formula  symmetry  system  method  remark  result
orthorhombic KGaSb4  Pnma  -  r²SCAN  -  calculated density 4.92 g cm⁻³; formation energy ΔE_cp relative to the most competing phases -45 meV atom⁻¹; cohesive energy per atom 2.63 eV/atom
tetragonal Zn2TiO4(110) slab  I-42d  -  r²SCAN  -  E_surf 0.96 J m⁻²
orthorhombic Sc7Cu2Te2  Imm2  -  r2SCAN+rVV10  -  incompressibility 76 GPa
B1 ZrC  -  point defect Vac_C[0], C-rich  r²SCAN  -  defect formation enthalpy ΔH_f 1.25 eV
cubic Sc2RhIn  Fm-3m  -  r²SCAN  -  magnetic moment 0.00 μ_B/atom
hexagonal CaCoOSe(11-20) slab  P63mc  -  r2SCAN+rVV10  -  E_surf 0.96 J m⁻²
monoclinic Bi3SbTe6(010) slab  Cm  -  r2SCAN+D4  -  E_surf 0.52 J m⁻²
triclinic BaV4O10  P-1  point defect Va_V[0], V-rich  r2SCAN+U  -  defect formation enthalpy ΔH_f 6.51 eV
Ba8AlRh7F40  P-1  (11-2) surface  r²SCAN  may be polar  E_surf 0.68 J m⁻²
tetragonal DyCuAl3  I4mm  -  r²SCAN  -  modulus of rigidity (G) 53 GPa; modulus of elasticity 134 GPa
orthorhombic YbAlO3  -  -  r²SCAN  -  atomic volume 10.0 Å3/atom
monoclinic Co3Ni8  C2/m  -  r²SCAN  -  maximum local magnetic moment 2.00 μB; μ_0M_s 1.14 T; absolute spin polarisation at the Fermi level 69 %; FM stabilisation energy against the most favourable competing order 32 meV per magnetic atom
CdAlBiTe  Pmn21  -  r²SCAN  -  magnetic moment 0.00 μ_B/atom
monoclinic Mn2VO3(PO4)  Cm  -  r2SCAN+U  -  atomic volume 12.1 Å3/atom
tetragonal Nb5Cu4Si4  I4/m  -  LDA  -  magnetic moment 0.00 μ_B/atom
hexagonal Dy5Ge3C(0001) slab  P63/mcm  -  r²SCAN  -  E_surf 1.09 J m⁻²